Computed values

According to r2SCAN+rVV10, C6H9N3S3 [P6_3/m] has a V_zz at the N nucleus of -7.79 ×10²¹ V/m², a quadrupole asymmetry parameter for nitrogen of 0.29, a N quadrupolar coupling constant C_Q (absolute value) of 3.85 MHz, a highest-frequency N NQR line of 3.17 MHz, a V_zz at the S nucleus of -20.3 ×10²¹ V/m² and a quadrupole asymmetry parameter for sulfur of 0.92. According to r2SCAN+U, Na2Tl2CoF6 [C2/m] has a V_zz at the Na nucleus of 0.83 ×10²¹ V/m², a quadrupole asymmetry parameter for sodium of 0.27, a Na quadrupolar coupling constant C_Q (absolute value) of 2.08 MHz, a highest-frequency Na NQR line of 1.05 MHz, a V_zz at the Tl nucleus of -9.17 ×10²¹ V/m² and a quadrupole asymmetry parameter for thallium of 0.26.